LiFe(O₂)₂ [P4₂/n, tetragonal] by r2SCAN+U -> average volume per atom 14 Å³ per atom